First-principles data

α-cristobalite SiO2 (101) with silanol number αOH = 4.9 nm⁻² (single silanols), surface O atom (bonded to Si, and to Ru of the adsorbate; accepting an H bond from O; 0.5 Å below the adsorbate-free surface's top heavy atom) beside the adsorbed product of the step O-Ru(EtCp)* + O3 → O-Ru(EtCpO3)* (earlier: Ru(EtCp)(dmpd) binds at O-H and loses dmpd as Hdmpd; dmpd = 2,4-dimethylpentadienyl), adsorption density 0.61 nm⁻² by r2SCAN+rVV10 (remark: the product may have lower forms) → bond length O-Si 1.60 Å, bond length O-Ru (to the adsorbate) 2.03 Å, hydrogen-bond length from H to its acceptor (accepted from O) 2.09 Å
gallium arsenide (GaAs), O–Si defect pair (OAs–SiGa), charge state 0, Cs symmetry by PBEsol at r2SCAN's lattice → bond length O-Si (at the defect, 64-site cell, one k-point) 1.637 Å